First-principles data

## NaLiO2 [P63/mmc], (11-20) surface, 4.9 Å film
HSE06 hybrid DFT results
electron affinity χ: 0.99 eV

## Ca2LaSbO6 [P21/c], (001)-oriented surface, 16.5 Å thick
r2SCAN meta-GGA results
remark: doubtful: the cells may differ in a second way, such as a distortion that only some of them made, so their differences needn't come from the stated change
electron affinity χ: 1.00 eV

## Cd2Zn2S3Se [R3m], (11-20)-oriented surface, 8.0 Å thick
r2SCAN meta-GGA results
electron affinity χ: 3.93 eV

## CdZn2S3 [R3m], (11-20)-oriented surface, 5.8 Å thick
BLYP results
electron affinity χ: 3.12 eV

## HgPb2Br4 [C2/m], (110) surface, 12.7 Å film
DFT (PBEsol) results
electron affinity χ: 4.04 eV

## BaCaCdPAs [Cmc21], (100)-oriented surface, 8.7 Å thick
DFT (PBEsol) results
electron affinity χ: 2.95 eV

## Tl6SePo2 [C2/m], (001)-oriented surface, 8.2 Å thick
DFT (PBEsol) results
electron affinity χ: 4.12 eV

## MgBiS2Br [C2/m], (100)-oriented surface, 6.3 Å thick
HISS results
electron affinity χ: 3.79 eV